Crystal; System; Method; Remark; Result
interstitial F at the coincidence interface of C54 TiSi2(001) with Ta-terminated WC-type TaN(0001); most stable interstitial site, one solute atom per 1.38 nm², matched at 7:19 surface cells, rotated by 4.2°, TaN strained by -1.2% and -1.8%, with a the shortest axis and c the longest; DFT-r2SCAN; "not checked against measurements; an idealized interface, with no sites tried inside the TaN; the host has moments that may be an artifact"; interstitial segregation energy with respect to bulk TiSi2 (negative if segregation is exothermic) -1.98 eV
interstitial O at the (011) twin boundary in C54 TiSi2; one solute atom per 1.13 nm², with a the shortest axis and c the longest; DFT-r2SCAN; not checked against measurements; ΔE_seg for the preferred segregation site, vs an interstitial site in bulk TiSi2 (<0 = bound) -0.79 eV